Computed values

Hf₂PtSe₄Te₂ (space group Cm) / PET-MAD-S 1.6+D3(BJ) (machine-learned potential) / atomic volume 25 Å^3/atom
Cu4Al3 (space group R3m), (11-20) surface, 6.8 Å film / EAM (force field) / surface energy γ 1.3 J/m²
ordered Na₀.₇₅Li₀.₂₅I (space group Cmmm), sodium-site lead (Pb_Na) (site 2 of 2), 1 in 12 / r²SCAN / total spin moment per cell 1 μ_B
γ′-Ni3Al (space group Pm-3m), (311) surface, 5.3 Å film / MEAM (force field) / surface energy γ 2.1 J/m²
NbRhRuSc (space group F-43m), neutral ruthenium vacancy (V_Ru), 32-atom cell, from the pure elements / GAM / formation energy 3.0 eV
Al₃CuTi₂ (space group R-3m), neutral copper vacancy (V_Cu), 48-atom cell, from the pure elements / BEEF-vdW (remark: doubtful: it includes the strain energy of another functional's geometry) / formation energy 1.7 eV
MgNi₂Si₂Y(11-20) (space group P-3m1), 6.0 Å film / r²SCAN / DOS within ~0.2 eV of EF 0.598 states/eV per atom
LaYRh2Ge4 (space group C2/m), Si substituting for Ge (site 2 of 3), 1 in 16 / r²SCAN / substitutional energy 0.0 eV
CsS₃(010) (space group P-1), 9.1 Å film / rSCAN / computed direct gap Eg,dir 2.178 eV
Ti4FePd3 (space group P4/mmm) / PET-OMat-S (machine-learned potential) (remark: without LO-TO splitting) / highest-frequency Γ mode without LO–TO splitting 293 cm^-1
AsCdNa(001) (space group Pnma), 8.0 Å film / WC / ionization potential (IP) 3.0 eV
Ta3Ru4Cu (space group Pmmm), neutral B interstitial, 32-atom cell, from the pure elements / BEEF-vdW (remark: doubtful: it includes the strain energy of another functional's geometry) / formation energy 0.9 eV
LaMgSi₂ (space group I4₁/amd), neutral magnesium vacancy (V_Mg), 32-atom cell, from the pure elements / r²SCAN / formation energy 1.6 eV
Na6Ag6Mn6Te11S (space group P31m) / r²SCAN+rVV10 (remark: not the ground state) / maximum atom-resolved spin moment 4.556 μ_B
BaSr2Te2S (space group C2/c) / r²SCAN / atomic volume 36 Å^3/atom
Ca₂Ge₃InIr₄ (space group P-4m2) / GGA-PBEsol / DOS within ~0.4 eV of EF 0.425 states/eV per atom / arithmetic mean of the Voigt and Reuss shear moduli 40.67 GPa / modulus of elasticity (Hill average) 111.4 GPa / C11 183.6 GPa / C12 107.6 GPa / C13 123.1 GPa
Al₆Cu₇ (space group R-3m), copper-site silver (Ag_Cu) (12-fold site), 1 in 28 / r²SCAN (remark: doubtful) / substitutional energy 0.8 eV
GeNi₃Se₄ (space group Amm2) / PBEsol+DMFT / largest long-lived d-shell local moment in the paramagnetic state 0.333 μ_B / highest instantaneous on-site magnetic moment of the d electrons 1.069 μ_B / mass enhancement m*/m 1.917
AgCo₂Ni(100) (space group I4/mmm), 5.4 Å film / EAM (force field) / surface energy γ 1.5 J/m²
Ag2Al6AsP3Te4 (space group Fmm2) / PET-OMat-S (machine-learned potential) / E_form -0.4 eV/atom
MgZr3Ti2 (space group P4/mmm) / GGA-PBEsol / atomic volume 20 Å^3/atom
LiHSe (space group Ama2) / AFQMC / cohesion energy 2.971 eV/atom
TiW₄ (space group I4/m) / r²SCAN+SOC / E_form -0.1 eV/atom
Ag₂Ga₄Sc₃(001) (space group C2/m), 7.3 Å film / GGA-PBEsol / electron work function 4.1 eV
InN₂Ti₃ (space group P6₃/mmc), neutral hydrogen interstitial (Hᵢ), 48-atom cell / r²SCAN / largest atomic shift in the host crystal 0.139 angstrom
Ga₂Sr₅(001) (space group C2/c), 8.1 Å film / PET-OMAD-S (machine-learned potential) / surface energy γ 0.5 J/m²
Mg₆PdRh₂(0001) (space group P-3m1), 16.9 Å film / MS-B86bl / electron work function 3.1 eV
GaO₄V(001) (space group C2/m), 18.6 Å film / HSE06 / surface energy γ 0.3 J/m²
SrIr2In2 (space group P4/nmm), (100) surface, 4.5 Å film / GGA-PBEsol / DOS within ~0.2 eV of EF 0.582 states/eV per atom
As₂Cu₂Sr (space group P4/nmm) / LDA (remark: doubtful: it includes the strain energy of another functional's geometry) / E_form -0.6 eV/atom
Pt₄SSe₉V (space group P3m1), neutral platinum vacancy (Vac_Pt) (site 2 of 4), 45-atom cell, from the pure elements / rMS-RPBEl (remark: doubtful: it includes the strain energy of another functional's geometry) / formation energy 3.1 eV
Hf2NbWC3 (space group P-1) / TM (remark: doubtful: it includes the strain energy of another functional's geometry) / E_form -0.8 eV/atom